VAlB [Cmcm] by r²SCAN -> density 4.54 g/cm³, energy above competing phases 41 meV/atom, cohesive energy 5.40 eV/atom, states at Fermi level 0.52 per eV per atom